DFT results

[HISS] FeO5PZn in P-1, P-site Sb, 1 of 4 replaced: theoretical energy separation between the highest filled and lowest empty states = 4.508 eV, total magnetization of the cell = 0.000 Bohr magnetons, highest spin magnetic moment among all atomic sites = 4.190 Bohr magnetons
[DD-r²SCANH] BiCl5Cs2 in I4mm, neutral Bi-site vacancy, 32 atoms/cell: theoretical energy separation between the highest filled and lowest empty states = 3.078 eV, total magnetization of the cell = 1 Bohr magnetons, highest spin magnetic moment among all atomic sites = 0.305 Bohr magnetons
[B1WC] ilmenite-type O3SiZn in R-3, Zn-site Fe, 1 of 8 replaced: theoretical energy separation between the highest filled and lowest empty states = 3.059 eV, total magnetization of the cell = 4 Bohr magnetons, highest spin magnetic moment among all atomic sites = 3.632 Bohr magnetons
[DFT-HSE06] Al3Ga3N2P4 in Pm, Ga-site Ge (next to 3 N), 1 of 6 replaced: theoretical energy separation between the highest filled and lowest empty states = 0.000 eV
[DFT-PBEsol] Hg3STe2 in Cm, neutral S vacancy, 36-atom cell: theoretical energy separation between the highest filled and lowest empty states = 0.177 eV
[rVV10] rhombohedral Sb2Te3 in R-3m, Sb-site Re, 1 of 14 replaced: theoretical energy separation between the highest filled and lowest empty states = 0.000 eV
[SCAN+rVV10] As14Be2Te19 in P1, close pair: theoretical energy separation between the highest filled and lowest empty states = 0.000 eV
[rVV10] Ga3In5Se7Te in Pm, Se-site As (site 1 of 7), x_As = 3.57%: theoretical energy separation between the highest filled and lowest empty states = 0.000 eV